Simulation summary

1. amorphous multicomponent oxide with In, Ga and Zn cations in a mole ratio of 3:1:1, In atom (bonded to 6 O; 3.59 Å from the defect) at an O vacancy holding one H (charge +1; as H on metal; the missing O was bonded to 2 In and 1 Ga; nearest metals Ga at 1.8 Å, In at 2.1 Å, In at 2.6 Å, In at 3.2 Å and In at 3.7 Å): r2SCAN (remark: not checked against measurements; a learned potential made the glass; without the cell's charged background, about 0.2 eV higher per unit of positive charge; with the core hole its sign may differ) initial-state In 1s binding-energy shift (relative to its element's mean in the defect-free film) -0.30 eV, initial-state In 1s binding-energy shift (relative to the same atom without the defect) 0.03 eV
2. amorphous In-Zn mixed oxide with a molar In-to-Zn ratio of 1:5, In atom (bonded to 5 O; 3.41 Å from the defect) at interstitial H (charge -1; as a hydroxyl; nearest metals Zn at 2.0 Å, Zn at 2.3 Å, Zn at 2.5 Å, Zn at 2.5 Å and Zn at 2.8 Å): r2SCAN (remark: not checked against measurements; a learned potential made the glass; it may ionize in a larger cell; metals trap two of the electrons, and in HSE06 such forms are almost never as stable as charge +1; without the cell's charged background, about 0.2 eV higher per unit of positive charge; with the core hole its sign may differ) initial-state In 1s binding-energy shift (relative to its element's mean in the defect-free film) 0.28 eV, initial-state In 1s binding-energy shift (relative to the same atom without the defect) 0.07 eV
3. amorphous In-Zn mixed oxide with a molar In-to-Zn ratio of 2:1, In atom (bonded to 5 O; 3.51 Å from the defect) at an O vacancy (charge 0; the missing O was bonded to 3 In; nearest metals In at 1.6 Å, In at 2.0 Å, In at 2.4 Å, Zn at 3.1 Å and In at 3.5 Å): r2SCAN (remark: not checked against measurements; a learned potential made the glass; with the core hole its sign may differ) initial-state In 1s binding-energy shift (relative to its element's mean in the defect-free film) 0.11 eV, initial-state In 1s binding-energy shift (relative to the same atom without the defect) 0.06 eV
4. amorphous multicomponent oxide with In, Ga and Zn cations in a mole ratio of 1:4:1, In atom (bonded to 6 O; 3.10 Å from the defect) at interstitial H (charge -1; as a hydroxyl; nearest metals Ga at 2.3 Å, Ga at 2.5 Å, Ga at 2.5 Å, Ga at 2.6 Å and Ga at 2.7 Å): r2SCAN (remark: not checked against measurements; a learned potential made the glass; it may ionize in a larger cell; metals trap two of the electrons, and in HSE06 such forms are almost never as stable as charge +1; without the cell's charged background, about 0.2 eV higher per unit of positive charge; with the core hole its sign may differ) initial-state In 1s binding-energy shift (relative to its element's mean in the defect-free film) 0.45 eV, initial-state In 1s binding-energy shift (relative to the same atom without the defect) 0.02 eV
5. amorphous multicomponent oxide with In, Ga and Zn cations in a mole ratio of 4:1:1, In atom (bonded to 6 O; to 7 O without the defect; 2.55 Å from the defect) at an O vacancy (charge +2; the missing O was bonded to 4 In; nearest metals In at 2.0 Å, In at 2.6 Å, In at 2.6 Å, In at 2.7 Å and In at 3.6 Å): r2SCAN (remark: not checked against measurements; a learned potential made the glass; includes a lasting rearrangement of the glass; without the cell's charged background, about 0.2 eV higher per unit of positive charge; with the core hole its sign may differ) initial-state In 1s binding-energy shift (relative to its element's mean in the defect-free film) -0.06 eV, initial-state In 1s binding-energy shift (relative to the same atom without the defect) 0.08 eV
6. amorphous In-Zn oxide (In:Zn = 1:2), In atom (bonded to 5 O; to 6 O without the defect; 2.36 Å from the defect) at an O vacancy (charge +2; the missing O was bonded to 2 In and 2 Zn; nearest metals In at 2.4 Å, In at 2.4 Å, Zn at 2.5 Å, Zn at 2.5 Å and Zn at 2.8 Å): r2SCAN (remark: not checked against measurements; a learned potential made the glass; includes a lasting rearrangement of the glass; without the cell's charged background, about 0.2 eV higher per unit of positive charge; with the core hole its sign may differ) initial-state In 1s binding-energy shift (relative to its element's mean in the defect-free film) 0.16 eV, initial-state In 1s binding-energy shift (relative to the same atom without the defect) 0.34 eV
7. amorphous multicomponent oxide with In, Ga and Zn cations in a mole ratio of 3:2:1, In atom (bonded to 6 O; 3.96 Å from the defect) at interstitial H (charge -1; as a hydroxyl; nearest metals Ga at 2.3 Å, In at 2.3 Å, In at 2.6 Å, In at 2.9 Å and Ga at 2.9 Å): r2SCAN (remark: not checked against measurements; a learned potential made the glass; it may ionize in a larger cell; metals trap two of the electrons, and in HSE06 such forms are almost never as stable as charge +1; without the cell's charged background, about 0.2 eV higher per unit of positive charge; with the core hole its sign may differ) initial-state In 1s binding-energy shift (relative to its element's mean in the defect-free film) 0.12 eV, initial-state In 1s binding-energy shift (relative to the same atom without the defect) 0.12 eV
8. InGaZnO$_4$ quenched into the amorphous state at 3 K ps⁻¹, In atom (bonded to 5 O; 2.67 Å from the defect) at interstitial H (charge +1; as a hydroxyl; nearest metals Ga at 2.2 Å, Zn at 2.4 Å, Zn at 2.4 Å, Zn at 2.5 Å and In at 2.7 Å): r2SCAN (remark: not checked against measurements; a learned potential made the glass; without the cell's charged background, about 0.2 eV higher per unit of positive charge; with the core hole its sign may differ) initial-state In 1s binding-energy shift (relative to its element's mean in the defect-free film) -0.04 eV, initial-state In 1s binding-energy shift (relative to the same atom without the defect) 0.17 eV
9. amorphous In-Ga oxide (In:Ga = 1:1), In atom (bonded to 5 O and 1 H; to 5 O without the defect; 2.12 Å from the defect) at an O vacancy holding two H (charge 0; as two H on metals; the missing O was bonded to 3 Ga; nearest metals Ga at 1.6 Å, Ga at 2.1 Å, Ga at 2.4 Å, In at 3.3 Å and Ga at 3.4 Å): r2SCAN (remark: not checked against measurements; a learned potential made the glass; includes a lasting rearrangement of the glass; with the core hole its sign may differ) initial-state In 1s binding-energy shift (relative to its element's mean in the defect-free film) 0.24 eV, initial-state In 1s binding-energy shift (relative to the same atom without the defect) 0.31 eV
10. amorphous In-Ga-Zn oxide (In:Ga:Zn = 5:1:6), In atom (bonded to 6 O; to 5 O without the defect; 3.56 Å from the defect) at an O vacancy with one H 2.5 Å away (charge -1; as H on metal; the missing O was bonded to 3 In; the metals nearest to the vacant site are In at 1.9 Å, In at 2.2 Å, In at 2.4 Å, In at 2.5 Å and Ga at 3.6 Å): r2SCAN (remark: not checked against measurements; a learned potential made the glass; it may ionize in a larger cell; metals trap two of the electrons, and in HSE06 such forms are almost never as stable as charge +1; includes a lasting rearrangement of the glass; without the cell's charged background, about 0.2 eV higher per unit of positive charge; with the core hole its sign may differ) initial-state In 1s binding-energy shift (relative to its element's mean in the defect-free film) -0.23 eV, initial-state In 1s binding-energy shift (relative to the same atom without the defect) -0.42 eV
11. amorphous In-Ga mixed oxide with a molar In-to-Ga ratio of 3:1, In atom (bonded to 7 O; to 6 O without the defect; 3.78 Å from the defect) at interstitial H (charge -1; as a hydroxyl; nearest metals Ga at 2.4 Å, In at 2.4 Å, In at 2.5 Å, In at 2.7 Å and In at 3.5 Å): r2SCAN (remark: not checked against measurements; a learned potential made the glass; metals trap two of the electrons, and in HSE06 such forms are almost never as stable as charge +1; includes a lasting rearrangement of the glass; without the cell's charged background, about 0.2 eV higher per unit of positive charge; with the core hole its sign may differ) initial-state In 1s binding-energy shift (relative to its element's mean in the defect-free film) 0.07 eV, initial-state In 1s binding-energy shift (relative to the same atom without the defect) -0.30 eV
12. amorphous In-Zn mixed oxide with a molar In-to-Zn ratio of 1:1, In atom (bonded to 6 O; 3.94 Å from the defect) at interstitial H (charge -1; as H on metal; nearest metals In at 1.8 Å, In at 2.7 Å, Zn at 2.9 Å, In at 2.9 Å and Zn at 3.5 Å): r2SCAN (remark: not checked against measurements; a learned potential made the glass; the structure isn't a minimum in HSE06; usually not the lowest form at this charge; without the cell's charged background, about 0.2 eV higher per unit of positive charge; with the core hole its sign may differ) initial-state In 1s binding-energy shift (relative to its element's mean in the defect-free film) 0.01 eV, initial-state In 1s binding-energy shift (relative to the same atom without the defect) -0.08 eV
13. amorphous In-Ga mixed oxide with a molar In-to-Ga ratio of 2:1, In atom (bonded to 6 O; 3.64 Å from the defect) at an O vacancy holding two H (charge 0; as two H on metals; the missing O was bonded to 2 In and 2 Ga; nearest metals Ga at 2.0 Å, Ga at 2.0 Å, In at 2.6 Å, In at 2.6 Å and Ga at 3.5 Å): r2SCAN (remark: not checked against measurements; a learned potential made the glass; with the core hole its sign may differ) initial-state In 1s binding-energy shift (relative to its element's mean in the defect-free film) -0.29 eV, initial-state In 1s binding-energy shift (relative to the same atom without the defect) -0.06 eV
14. amorphous multicomponent oxide with In, Ga and Zn cations in a mole ratio of 3:1:2, In atom (with a share of the trapped electrons; neighbours O at 2.20, 2.28, 2.29 and 2.38 Å; H at 1.83 Å; nearest metal Ga at 2.63 Å; 1.83 Å from the defect) at an O vacancy with one H 2.8 Å away (charge -1; as H on metal; the missing O was bonded to 1 In, 1 Ga and 2 Zn; the metals nearest to the vacant site are Ga at 1.5 Å, In at 1.8 Å, Zn at 2.7 Å, Zn at 2.9 Å and Zn at 3.0 Å): r2SCAN (remark: not checked against measurements; a learned potential made the glass; it may ionize in a larger cell; metals trap two of the electrons, and in HSE06 such forms are almost never as stable as charge +1; without the cell's charged background, about 0.2 eV higher per unit of positive charge; with the core hole its sign may differ) initial-state In 1s binding-energy shift (relative to its element's mean in the defect-free film) -0.18 eV, initial-state In 1s binding-energy shift (relative to the same atom without the defect) -0.33 eV
15. amorphous-phase In$_2$O$_3$, In atom (neighbours O at 2.11, 2.21, 2.22, 2.23, 2.45 and 2.51 Å; H at 1.92 Å; nearest metal In at 3.33 Å; 1.92 Å from the defect) at an O vacancy with one H 3.8 Å away (charge -1; as H on metal; the missing O was bonded to 3 In; the metals nearest to the vacant site are In at 1.8 Å, In at 1.9 Å, In at 2.2 Å, In at 3.5 Å and In at 3.5 Å): r2SCAN (remark: not checked against measurements; a learned potential made the glass; it may ionize in a larger cell; metals trap two of the electrons, and in HSE06 such forms are almost never as stable as charge +1; without the cell's charged background, about 0.2 eV higher per unit of positive charge; with the core hole its sign may differ) initial-state In 1s binding-energy shift (relative to its element's mean in the defect-free film) 0.17 eV, initial-state In 1s binding-energy shift (relative to the same atom without the defect) 0.58 eV
16. amorphous In-Ga-Zn oxide (In:Ga:Zn = 10:1:1), In atom (neighbours O at 2.13, 2.15, 2.16 and 2.17 Å; H at 1.86 Å; nearest metal In at 3.30 Å; 1.86 Å from the defect) at an O vacancy holding one H (charge -1; as H on metal; the missing O was bonded to 4 In; nearest metals In at 2.0 Å, In at 2.4 Å, Zn at 2.6 Å, In at 2.8 Å and In at 2.8 Å): r2SCAN (remark: not checked against measurements; a learned potential made the glass; it may ionize in a larger cell; metals trap two of the electrons, and in HSE06 such forms are almost never as stable as charge +1; includes a lasting rearrangement of the glass; without the cell's charged background, about 0.2 eV higher per unit of positive charge; with the core hole its sign may differ) initial-state In 1s binding-energy shift (relative to its element's mean in the defect-free film) 0.60 eV, initial-state In 1s binding-energy shift (relative to the same atom without the defect) 0.40 eV
17. amorphous In-Zn mixed oxide with a molar In-to-Zn ratio of 5:1, In atom (bonded to 5 O; 3.94 Å from the defect) at an O vacancy (charge +2; the missing O was bonded to 4 In; nearest metals In at 2.1 Å, In at 2.4 Å, In at 2.6 Å, In at 3.1 Å and In at 3.1 Å): r2SCAN (remark: not checked against measurements; a learned potential made the glass; without the cell's charged background, about 0.2 eV higher per unit of positive charge; with the core hole its sign may differ) initial-state In 1s binding-energy shift (relative to its element's mean in the defect-free film) 0.27 eV, initial-state In 1s binding-energy shift (relative to the same atom without the defect) 0.26 eV
18. amorphous multicomponent oxide with In, Ga and Zn cations in a mole ratio of 2:1:3, In atom (bonded to 5 O; to 4 O without the defect; 3.63 Å from the defect) at interstitial H (charge -1; as H on metal; nearest metals Zn at 1.7 Å, Zn at 1.7 Å, Zn at 2.5 Å, Zn at 2.7 Å and In at 3.0 Å): r2SCAN (remark: not checked against measurements; a learned potential made the glass; usually not the lowest form at this charge; includes a lasting rearrangement of the glass; without the cell's charged background, about 0.2 eV higher per unit of positive charge; with the core hole its sign may differ) initial-state In 1s binding-energy shift (relative to its element's mean in the defect-free film) 0.66 eV, initial-state In 1s binding-energy shift (relative to the same atom without the defect) -0.08 eV
19. amorphous multicomponent oxide with In, Ga and Zn cations in a mole ratio of 2:3:1, In atom (neighbours O at 2.05, 2.06, 2.14, 2.24, 2.48 and 2.55 Å; nearest metal Ga at 3.05 Å; 2.73 Å from the defect) at interstitial H (charge +1; as a hydroxyl; nearest metals Zn at 2.3 Å, Ga at 2.6 Å, In at 2.6 Å, In at 2.7 Å and Ga at 2.9 Å): r2SCAN (remark: not checked against measurements; a learned potential made the glass; without the cell's charged background, about 0.2 eV higher per unit of positive charge; with the core hole its sign may differ) initial-state In 1s binding-energy shift (relative to its element's mean in the defect-free film) 0.21 eV, initial-state In 1s binding-energy shift (relative to the same atom without the defect) 0.37 eV
20. amorphous In-Zn mixed oxide with a molar In-to-Zn ratio of 1:3, In atom (bonded to 6 O; 3.49 Å from the defect) at interstitial H (charge +1; as a hydroxyl; nearest metals Zn at 2.2 Å, Zn at 2.5 Å, In at 2.7 Å, In at 2.8 Å and Zn at 2.8 Å): r2SCAN (remark: not checked against measurements; a learned potential made the glass; without the cell's charged background, about 0.2 eV higher per unit of positive charge; with the core hole its sign may differ) initial-state In 1s binding-energy shift (relative to its element's mean in the defect-free film) 0.13 eV, initial-state In 1s binding-energy shift (relative to the same atom without the defect) 0.03 eV
21. amorphous multicomponent oxide with In, Ga and Zn cations in a mole ratio of 2:1:1, In atom (bonded to 5 O; 2.61 Å from the defect) at an O vacancy with one H 2.6 Å away (charge -1; as H on metal; the missing O was bonded to 3 In; the metals nearest to the vacant site are In at 1.7 Å, In at 1.8 Å, In at 2.3 Å, In at 3.1 Å and Ga at 3.4 Å): r2SCAN (remark: not checked against measurements; a learned potential made the glass; it may ionize in a larger cell; metals trap two of the electrons, and in HSE06 such forms are almost never as stable as charge +1; without the cell's charged background, about 0.2 eV higher per unit of positive charge; with the core hole its sign may differ) initial-state In 1s binding-energy shift (relative to its element's mean in the defect-free film) 0.37 eV, initial-state In 1s binding-energy shift (relative to the same atom without the defect) -0.07 eV
22. amorphous multicomponent oxide with In, Ga and Zn cations in a mole ratio of 1:2:1, In atom (bonded to 6 O; 3.68 Å from the defect) at interstitial H (charge -1; as H on metal; nearest metals Ga at 1.5 Å, Ga at 2.6 Å, Ga at 2.8 Å, Ga at 3.4 Å and Zn at 3.4 Å): r2SCAN (remark: not checked against measurements; a learned potential made the glass; usually not the lowest form at this charge; includes a lasting rearrangement of the glass; without the cell's charged background, about 0.2 eV higher per unit of positive charge; with the core hole its sign may differ) initial-state In 1s binding-energy shift (relative to its element's mean in the defect-free film) -0.13 eV, initial-state In 1s binding-energy shift (relative to the same atom without the defect) -0.15 eV
23. amorphous multicomponent oxide with In, Ga and Zn cations in a mole ratio of 2:1:2, In atom (neighbours O at 2.10, 2.15, 2.17, 2.20, 2.23 and 2.24 Å; nearest metal Zn at 3.04 Å), quenched structure 5, no defects: r2SCAN (remark: not checked against measurements; a learned potential made the glass) initial-state In 1s binding-energy shift (relative to its element's mean in the defect-free film) -0.20 eV
24. amorphous In-Ga oxide (In:Ga = 1:2), In atom (bonded to 5 O; 3.99 Å from the defect) at interstitial H (charge -1; as a hydroxyl; nearest metals Ga at 2.4 Å, Ga at 2.5 Å, Ga at 2.5 Å, In at 2.9 Å and Ga at 3.2 Å): r2SCAN (remark: not checked against measurements; a learned potential made the glass; metals trap two of the electrons, and in HSE06 such forms are almost never as stable as charge +1; without the cell's charged background, about 0.2 eV higher per unit of positive charge; with the core hole its sign may differ) initial-state In 1s binding-energy shift (relative to its element's mean in the defect-free film) 0.20 eV, initial-state In 1s binding-energy shift (relative to the same atom without the defect) -0.02 eV